Simulation summary

Formula	Space group	System	Theory	Remark	Result
L10 MnGa(101) surface	-	10.9 Å thin film	DFT (PBEsol)	-	density of states within about 0.2 eV of the Fermi energy 0.646 states/eV per atom; spin polarisation near the Fermi level -32.75 %; largest local magnetic moment (spin contribution) 3.124 μB
zinc-blende tantalum monocarbide(110) surface	-	15.3 Å thin film	DFT-LDA	-	density of states within about 0.2 eV of the Fermi energy 0.374 states/eV per atom
rhombohedral Ta$_{2}$CAl(11-20) surface	R-3m, #166	7.7 Å thin film	MS2	-	density of states within about 0.2 eV of the Fermi energy 0.567 states/eV per atom
orthorhombic ZrPtGe$_{2}$(100) surface	Pmn2$_{1}$, #31	4.1 Å thin film	r2SCAN meta-GGA	-	density of states within about 0.2 eV of the Fermi energy 0.447 states/eV per atom
BeOs$_{2}$Si	-	(110)-oriented film, ~8 Å thick, indexed on the ordered crystal's axes, outermost Be replaced by Cd	vdW-DF-cx	-	density of states within about 0.2 eV of the Fermi energy 0.740 states/eV per atom
C49 hafnium disilicide(001) surface	-	7.3 Å thin film	r2SCAN meta-GGA	doubtful	density of states within about 0.2 eV of the Fermi energy 0.328 states/eV per atom
tetragonal CuSnO$_{2}$(100) surface	P4/nmm, #129	3.8 Å thin film	DFT (PBEsol)	-	density of states within about 0.2 eV of the Fermi energy 0.215 states/eV per atom
tetragonal LaAgCoGe$_{2}$(100) surface	I-4m2, #119	6.3 Å thin film	DFT (PBEsol)	-	density of states within about 0.2 eV of the Fermi energy 0.781 states/eV per atom; spin polarisation near the Fermi level -2.75 %; largest local magnetic moment (spin contribution) 0.307 μB